## fluorine substituting for oxygen in amorphous gallium zinc oxide with Ga:Zn = 5:1, O site, originally CN = 3 with r(O–Ga) = 1.79, 1.88, 1.91 Å
HSE06 results
remark: a learned potential made the glass; not checked against measurements; one site in one model
charge-state transition level (-/+) under the CBM: 0.68 eV